DFT results

[r²SCAN] praseodymium gallium niobium oxide Pr₆Ga₁₁NbO₂₈ [C2]: V/N = 12.9 A^3/atom
[r²SCAN] La₂N₂S [C2/m]: V/N = 19.1 A^3/atom